{"compound": "CdVO3Cl", "space_group": "Pnma", "system": "(010) surface, against: InP", "method": "band alignment (HSE06, as a correction to r2SCAN+rVV10)", "remark": "about 0.3 eV less on a face of like energy", "barrier for electrons from InP by HSE06 [eV]": -0.27, "limiting barrier from InP by HSE06 [eV]": -0.27}